Computed values

Compound	Case	Theory	Remark	Average ECN of Sm	Mean samarium bond length ⟨d⟩ [angstrom]	Mean Bader charge q_B of samarium [e]	Shortest Sm–Sm distance [angstrom]	min. V_O–Sm spacing [angstrom]	Average change in bond vectors far from the dopants [angstrom]
M-phase (P21/c) ZrO2 (001) film with 6 layers of metal ions and vacuum on both sides	2×1 cell, bare, doped with 2 Sm for Zr and 1 O vacancy per 54 Å² cell, dopants in the second cation layer	r2SCAN+rVV10	not checked against measurements; includes a lasting rearrangement of the host	6.2	2.352	2.17	4.76	2.03	0.02